With r2SCAN, we obtain for the (11-21) surface plane of ZrTiMn3Si (P63mc) a surface energy of 2.08 J/m².

With r2SCAN, we obtain for the (211) surface plane of NbV4CrAu2 (P-4m2) a surface energy of 2.27 J/m².

With r2SCAN, we obtain for the (02-21) surface plane of TiNb2O6 (P321) a surface energy of 1.11 J/m².

Calculations on the (001) surface of Co3C (Pnma) with r2SCAN yield a surface energy of 2.23 J/m².

Calculations on the (011) surface plane of WFe3P2 (Pmn21) with r2SCAN yield a surface energy of 2.19 J/m².

With r2SCAN+rVV10, we obtain for the (110) surface plane of MgHgGe (Pnma) (remark: perhaps lowered by a distortion) a surface energy of 0.54 J/m².

Calculations on the (210) surface plane of Si7C (P-43m) with r2SCAN yield a surface energy of 1.33 J/m².

Calculations on the (103) surface of LiMnAs (P4/nmm) with r2SCAN yield a surface energy of 0.68 J/m².

With r2SCAN, we obtain for the (20-21) surface plane of Co2AlGe (P-6m2) a surface energy of 1.38 J/m².

With r2SCAN+rVV10, we obtain for the (100) surface of SiN2 (Pa-3) a surface energy of 2.83 J/m².

Calculations on the (331) surface plane of full-Heusler Fe2VGa with r2SCAN yield a surface energy of 2.36 J/m².

With r2SCAN+rVV10, we obtain for the (331) surface plane of HgInSbTe (Cmmm) (remark: perhaps lowered by a distortion) a surface energy of 0.26 J/m².

With r2SCAN, we obtain for the (001) surface plane of NiPd5B (Cm) a surface energy of 1.43 J/m².

Calculations on the (114) surface plane of strontium peroxide (SrO2) (P1) with r2SCAN (remark: may be polar) yield a surface energy of 0.48 J/m².

Calculations on the (001) surface plane of B2S2O9 (C2) with r2SCAN+rVV10 yield a surface energy of 0.12 J/m².

Calculations on the (110) surface plane of MnPtO4 (I41md) with r2SCAN yield a surface energy of 1.68 J/m².

Calculations on the (111) surface plane of YPtAuCd (F-43m) with r2SCAN+rVV10 yield a surface energy of 1.35 J/m².

With r2SCAN, we obtain for the (100) surface of CoMn4FeN4 (Cmmm) a surface energy of 0.91 J/m².

With r2SCAN, we obtain for the (100) surface plane of Na3MoN3 (Pc) (remark: may be polar) a surface energy of 0.65 J/m².

With r2SCAN, we obtain for the (211) surface of CsRa4B3N6 (Im-3m) a surface energy of 0.49 J/m².

Calculations on the (110) surface plane of Cr5B3 (I4/mcm) (no spin) with r2SCAN yield a surface energy of 3.88 J/m².

With r2SCAN+rVV10, we obtain for the (10-1) surface plane of HgZn2In4Se9 (C2) a surface energy of 0.55 J/m².

With r2SCAN+rVV10, we obtain for the (0001) surface of K3TlAt4 (P63/mmc) a surface energy of 0.13 J/m².

With r2SCAN+rVV10, we obtain for the (100) surface plane of KVH3 (Pm-3m) a surface energy of 0.77 J/m².